Computed values

| Crystal | Space group | Method | Remark | ΔE_mix vs. C2 Ag₂CdGeSe₂Te₂ and C2 Cu₂CdGeSe₂Te₂ [meV/atom] |
|---|---|---|---|---|
| Cd₂AgCu₃Ge₂Se₄Te₄ | P1 | GGA-PBEsol | - | 2.243 |
| CuAgCdGeSe2Te2 | P1 | DFT-LDA | doubtful: it includes the strain energy of another functional's geometry | -1.233 |